Calculated properties

m-HfO2, V_Hf, M_tot = 0 μ_B at q = 0, M_tot = 1 μ_B at q = -1 / DD-r2SCAN + one-dimensional multiphonon theory with HSE06 coupling (remark: a lower electronic state was found; the carrier changes its orbital on the way; one vibration describes it poorly; the host also self-traps holes; other routes probably dominate; such values missed their lab check badly, and real capture can be far faster) / direct MPE hole capture cross section at room temperature (initial charge -1) 1.1e-14 cm²